Task: estimate the r2SCAN meta-GGA result for a (101)-oriented film of BaMn2P2 (roughly 11 angstroms thick).
Answer: theoretical bandgap 0.00 eV